DFT results

Calculations on CaCd5As2Cl6 (P-3m1) with r2SCAN+rVV10 yield an enthalpy of formation of -1.26 eV per atom.

With r²SCAN, we obtain for La4Y2Cu3P3O6 (Cmcm) an enthalpy of formation of -2.57 eV per atom.

With r²SCAN, we obtain for monoclinic FeCr2N3 (C2/m, no. 12) an enthalpy of formation of -0.56 eV per atom.

With r²SCAN, we obtain for orthorhombic MgCdAs4 (F222, no. 22) an enthalpy of formation of -0.28 eV per atom.

Calculations on W6GeSi (Pmma) with r²SCAN yield an enthalpy of formation of -0.02 eV per atom.

Calculations on Li2Mo3Se3S (P1) with r2SCAN+rVV10 yield an enthalpy of formation of -0.93 eV per atom.

Calculations on RhHf7V7W5O48 (P1) with r²SCAN yield an enthalpy of formation of -2.79 eV per atom.

With GGA-PBEsol, we obtain for cubic Ti2WNi (Fm-3m, no. 225) an enthalpy of formation of -0.19 eV per atom.

Calculations on monoclinic Cs2HgSnS4 (P2/c, no. 13) with r2SCAN+rVV10 yield an enthalpy of formation of -0.89 eV per atom.

Calculations on BaCuP (Pnma) with r²SCAN yield an enthalpy of formation of -0.81 eV per atom.

With HSE06+D3, we obtain for tetragonal Al2SiTe (I-42d, no. 122) an enthalpy of formation of -0.13 eV per atom.

Calculations on monoclinic AgCdBeAlS4 (Pc, no. 7) with r2SCAN+rVV10 yield an enthalpy of formation of -0.94 eV per atom.